Computed values

Crystal  Symmetry  Method  Result
C14H32Gd2O28  P-1  r2SCAN+rVV10  second-order elastic constant C11 63.3 GPa; second-order elastic constant C12 21.0 GPa; second-order elastic constant C13 22.5 GPa; second-order elastic constant C22 48.0 GPa; second-order elastic constant C23 26.2 GPa; second-order elastic constant C33 76.4 GPa
cesium copper sulfide CsCuS6  P-1  r2SCAN+rVV10  second-order elastic constant C24 0.0 GPa; second-order elastic constant C25 -0.6 GPa; second-order elastic constant C26 -0.9 GPa; second-order elastic constant C34 1.0 GPa; second-order elastic constant C35 -1.4 GPa; second-order elastic constant C36 -1.0 GPa
La-Mg-Fe compound La4MgFe  F-43m  r2SCAN  second-order elastic constant C11 49.5 GPa; second-order elastic constant C12 18.9 GPa; second-order elastic constant C44 12.3 GPa
Mg-Ir-In-Sn compound Mg4Ir2InSn  P-6m2  r2SCAN  second-order elastic constant C11 181 GPa; second-order elastic constant C12 115 GPa; second-order elastic constant C13 48.4 GPa; second-order elastic constant C33 139 GPa; second-order elastic constant C44 29.3 GPa
yttrium nickel antimonide Y2NiSb4  P-4m2  r2SCAN+rVV10  second-order elastic constant C11 137 GPa; second-order elastic constant C12 73.5 GPa; second-order elastic constant C13 41.3 GPa; second-order elastic constant C33 121 GPa; second-order elastic constant C44 31.4 GPa; second-order elastic constant C66 61.0 GPa
LiCl·H2O  Cmcm  r2SCAN  second-order elastic constant C11 53.6 GPa; second-order elastic constant C12 17.3 GPa; second-order elastic constant C13 19.8 GPa; second-order elastic constant C22 43.4 GPa; second-order elastic constant C23 22.3 GPa; second-order elastic constant C33 55.0 GPa
CuH2C10O4F12  P-1  r2SCAN+rVV10  second-order elastic constant C11 14.1 GPa; second-order elastic constant C12 12.3 GPa; second-order elastic constant C13 7.9 GPa; second-order elastic constant C22 18.7 GPa; second-order elastic constant C23 5.1 GPa; second-order elastic constant C33 47.4 GPa
manganese vanadium selenide MnV4Se8  F-43m  r2SCAN  second-order elastic constant C11 93.9 GPa; second-order elastic constant C12 45.0 GPa; second-order elastic constant C44 36.9 GPa